Simulation summary

| Crystal | Case | Method | Remark | Result |
|---|---|---|---|---|
| the reaction cyclo[CCCHCHCH]* → CHCHCHCC* on Ni/Si-terminated NiSi(111) precovered with 13.0 Si per nm² | 1.16 nm² cell | rev-vdW-DF2 | this method missed its lab check on clean surfaces' barriers; the surface itself rearranges | activation barrier from the adsorbed reactant 2.21 eV; reverse activation barrier from the adsorbed product 1.14 eV; energy of the transition state less that on the clean surface, both relative to the gas 0.21 eV |
| C₂H₅_ads → C₂H₄_ads + H_ads step on the Ru/Si-terminated surface of CsCl-type RuSi(110) | - | optB88-vdW//rev-vdW-DF2 | the same calculation in rev-vdW-DF2 missed its lab check | activation barrier from the adsorbed reactant 1.00 eV |
| MoOF₂(ads) → MoOF(ads) + F(ads) on the Mo(111) surface | - | RPBE//rev-vdW-DF2 | - | activation barrier from the adsorbed reactant 0.13 eV |
| reaction Ni(Me-amd)2* → Ni(CH3NC(CH2)NCH3)(Me-amd)* + H* on Si-terminated NiSi2(111) | Me-amd: N,N'-dimethylacetamidinate | RPBE//rev-vdW-DF2 | - | activation barrier from the adsorbed reactant 1.21 eV; energy of the transition state relative to the gas-phase reactant -0.65 eV |